- BaZnOTe in P63mc, (11-21) surface: r2SCAN+rVV10 surface energy 0.60 J/m2
- rhombohedral Al4B6O15 in R3: r²SCAN net magnetic moment 0.00 μB/atom
- InGa7As8 in F-43m: r²SCAN density 5.32 g/cm³, energy above competing phases 14 meV/atom, cohesive energy 3.26 eV/atom
- triclinic AgHf7O16(1 0 -1) surface in P1: r²SCAN (remark: may be polar) surface energy 1.16 J/m2
- V5GeSi2 in I4/mcm: r²SCAN shear modulus 127 GPa, Young's modulus 313 GPa
- orthorhombic Zr3AlN in Cmcm: r²SCAN formation energy -1.09 eV/atom
- tetragonal ordered Ba0.5Ca0.5Te2(2 1 2) surface in P4/nbm: r2SCAN+rVV10 surface energy 0.54 J/m2
- cubic Gd3TlO(2 2 1) surface in Pm-3m: r2SCAN+rVV10 work function 3.28 eV
- Han purple (BaCuSi2O6) in I4/mmm: r²SCAN net magnetic moment 0.00 μB/atom
- orthorhombic Cd2ZnTe2Se in Cmc2_1: HSE06+D3 net magnetic moment 0.00 μB/atom
- Na3AlAs2 in Ibam, (010) surface: r²SCAN (remark: on (010), C next to Na, H to As and Na) barrier to splitting gaseous CH4 in r2SCAN 1.762 eV, barrier to splitting adsorbed CH4 in r2SCAN 1.88 eV, transition-state energy for splitting CH4 in r2SCAN 1.76 eV
- triclinic K3In2Te4(1 0 0) surface in P-1: r²SCAN ionization energy 3.91 eV
- monoclinic Li3BiBr6 in C2/m: r2SCAN+rVV10 net magnetic moment 0.00 μB/atom
- triclinic AgMg7V8O16 in P-1: r²SCAN shear modulus 106 GPa, Young's modulus 266 GPa
- Ce2NiN3 in Immm: r²SCAN formation energy -1.31 eV/atom
- Hf4Co7Ge6 in Im-3m, (110) surface: r²SCAN (remark: on the Hf2CoGe2 side of (110), N next to Hf, H to Co and Hf) barrier to splitting adsorbed NH3 in r2SCAN 0.67 eV, transition-state energy for splitting NH3 in r2SCAN -0.573 eV, energy of NH3's fragments side by side in r2SCAN -1.97 eV
- rhombohedral ordered SrSe0.75S0.25 in R-3m: r2SCAN+rVV10 shear modulus 32 GPa, Young's modulus 79 GPa
- Zr2PS2 in R-3m, neutral S vacancy, S-rich: r2SCAN+rVV10 formation energy 3.41 eV
- orthorhombic K2AuBi in Cmcm: r²SCAN density 5.67 g/cm³, energy above competing phases -30 meV/atom, cohesive energy 2.37 eV/atom
- hexagonal YbAgGe in P-62m: r²SCAN density 9.49 g/cm³, energy above competing phases -18 meV/atom, cohesive energy 3.49 eV/atom, states at Fermi level 1.73 per eV per atom; vs lab value: density 9.801 g/cm³ (ZrNiAl type, single crystal, 298 K, from room-temperature lattice constants)
- tetragonal ordered BaZr0.75Ti0.25O3 in I4mm: r2SCANh net magnetic moment 0.00 μB/atom
- hexagonal NaSnN in P6_3mc: r2SCAN+rVV10 shear modulus 38 GPa, Young's modulus 96 GPa
- monoclinic Ga3AsSe3 in Cm: r2SCAN+rVV10 formation energy -0.61 eV/atom
- W(N3)6 in P-3, (10-12) surface: r2SCAN+rVV10 (remark: perhaps lowered by a distortion) surface energy 0.15 J/m2
- rhombohedral Li4CaP2 in R-3m: r²SCAN density 1.86 g/cm³, energy above competing phases 4 meV/atom, cohesive energy 3.13 eV/atom
- SmCrGeO5 in Pbam: r2SCAN+U volume 11.4 Å³/atom
- orthorhombic Y2GaSi in Amm2: r²SCAN formation energy -0.86 eV/atom
- cubic SrMnO3(2 1 1) surface: r²SCAN surface energy 1.32 J/m2
- tetragonal Si2BP in I-42d: r²SCAN volume 15.2 Å³/atom
- CuPt-type PdAg(01-12) surface: r2SCAN+rVV10 work function 4.90 eV
- rhombohedral La4AuCl3 in R-3m: r2SCAN+rVV10 density 6.79 g/cm³, energy above competing phases 92 meV/atom, cohesive energy 4.69 eV/atom, states at Fermi level 0.86 per eV per atom
- hexagonal Sc5Ge3N in P6_3/mcm, V_N^× defect: r²SCAN change of the net moment by a vacancy 0.96 μB